At the r2SCAN+D3(BJ)-ATM level, Cs₂SrZn₂S₄(0 1 0) [C2/m] (4.1 Å film) shows a CBM depth below vacuum of 1.6 eV.
At the SCAN+rVV10 level, Al₃Ga₃P₅As [P1] (remark: doubtful: it includes the strain energy of another functional's geometry) shows an enthalpy of formation of -0.6 eV atom⁻¹.
At the PBEsol+SOC level, Fe₅Co [P-3m1] (remark: doubtful: the cells may be in different spin or electronic states, so their differences needn't come from the stated change) shows a density of states N(E) averaged over approximately E_F ± 0.4 eV of 1.446 states/eV per atom.
At the DFT-r2SCAN level, Si(C) (site 2 of 2) in ordered Hf₀.₅Ti₃.₅CN [Pmm2] (1 in 8) shows a unit-cell parameter a of 3.144 angstrom, a lattice constant b of 7.057 angstrom, a c of 7.244 angstrom, an average bond length at the dopant site (6 nearest neighbors) of 2.350 angstrom and a volume change per atom of 2.386 %.
At the PET-MAD-S 1.6 (machine-learned potential) level, Sr₂N₂F [C2/c] shows a frequency of the lowest Γ-point optical mode (negative values denote imaginary frequencies) of 104.5 cm-1.
According to PET-OMat-S (machine-learned potential), Au substituting for Cu (site 2 of 2) in PtCu3 [I4/mmm] (1 in 24) has a substitutional energy of 0.3 eV.
According to DFT-PBEsol, C(O) (site 1 of 3) in Ruddlesden-Popper Sr₃Fe₂O₇ (1 in 28) has a density of states N(E) averaged over approximately E_F ± 0.4 eV of 0.256 states/eV per atom, a net spin magnetisation per cell of 22.52 μB and a largest on-site spin moment of 2.584 μB.
At the DFT (LDA) level, neutral Vac(Pd) (site 1 of 2) in Pd₂SnTe₃Se₃ [Cm] (27-atom cell, from the pure elements) (remark: doubtful: it includes the strain energy of another functional's geometry) shows a formation energy of 1.7 eV.
According to DFT-HSE06, ordered Sc₀.₂In₀.₄Al₀.₂Ga₀.₂N [Cm] has an average distance from Ga to its 4 nearest neighbors of 1.978 angstrom and an average distance from Al to its 4 nearest neighbors of 1.924 angstrom.
At the PET-OMat-S (machine-learned potential) level, Hg₂SiS₄(1 0 1) [I-42m] (15.1 Å film) shows a surface energy γ of 0.1 J/m^2.
According to DFT-PBEsol, a neutral Au vacancy (site 1 of 3) in Au3Cu5Sn8 [P3m1] (48-atom cell, from the pure elements) has a formation energy of 1.0 eV.
At the DFT (LDA) level, neutral Zr(Mo) in Zr₄MoIn₃ [P4/mmm] (32-atom cell) shows a density of states N(E) averaged over approximately E_F ± 0.4 eV of 0.720 states/eV per atom.
According to DFT (LDA), a neutral Cu vacancy in LaCu2Sb2S2O4 [I4/mmm] (44-atom cell) has a density of states N(E) averaged over approximately E_F ± 0.4 eV of 0.377 states/eV per atom.
According to optPBE-vdW, the (100) surface of Pb3Sn2SSe4 [I4/mmm] (4.2 Å film) has an ionization potential of 4.9 eV.
According to DFT-r2SCAN, neutral Cᵢ in La₄IrPdTe₂ [P2/m] (32-atom cell) has a largest displacement of a host atom of 1.626 angstrom.
At the DFT-HSE06 level, Hf2NbAl [P4/mmm] shows a density of states N(E) averaged over approximately E_F ± 0.4 eV of 0.824 states/eV per atom.